DFT results

## hafnium diboride (No. 191), W_Hf center
PBEsol on r²SCAN geometries results
remark: not checked against measurements; may not be converged with the cell's size
dissolution energy of W with elemental bulk W and Hf as reference states: 2.73 eV

## Ta2C (P-3m1), Be on Ta's site, rich limits set by the pure elements or spontaneous vacancies, ignoring other compounds
RPBE on r²SCAN geometries results
remark: not checked against measurements
defect formation energy of dissolved Be, Ta-rich chemical potentials, bulk Be reference: 3.22 eV
defect formation energy of dissolved Be, C-rich chemical potentials, bulk Be reference: 2.22 eV

## niobium trialuminide (No. 139), Hf_Al center, most stable of the symmetry-inequivalent sites
DFT (r2SCAN) results
remark: not checked against measurements
dissolution energy of Hf with elemental bulk Hf and Al as reference states: 0.91 eV

## Rh_i in amorphous Zr2Al2O7, defect charge +3, EF at mid-gap, mean over cells (lowest-energy site in each)
DD-PBE0 on r²SCAN geometries results
remark: not checked against measurements; a learned potential made the glass
solution energy relative to a free Rh atom: -2.06 eV

## iridium monosilicide (No. 62), Y_Ir center
PBEsol on r²SCAN geometries results
remark: not checked against measurements
dissolution energy of Y with elemental bulk Y and Ir as reference states: 1.17 eV

## ditantalum nitride (No. 162), one Br atom captured by the Ta monovacancy, Br with 7 Ta and 4 N neighbors, incl. Ta vacancy formation, μ_Br from HBr with H2 as product, μ_Ta from pure Ta
RPBE on rescaled r²SCAN geometries results
remark: not checked against measurements
solution energy E_sol excluding zero-point energy: 4.93 eV
E_sol incl. r2SCAN ZPE: 4.94 eV

## interstitial Ir in phosphosilicate glass, one P to every eight Si, defect charge +3, EF at mid-gap, mean over cells (lowest-energy site in each)
HSE06 on r²SCAN geometries results
remark: not checked against measurements; the glass is a bond-switching model
solution energy relative to a free Ir atom: 3.00 eV

## Mo3Al (Pm-3n), Si on Mo's site, rich limits set by the pure elements or spontaneous vacancies, ignoring other compounds
RPBE on r²SCAN geometries results
remark: not checked against measurements
defect formation energy of dissolved Si, Mo-rich chemical potentials, bulk Si reference: 0.99 eV
defect formation energy of dissolved Si, Al-rich chemical potentials, bulk Si reference: 0.69 eV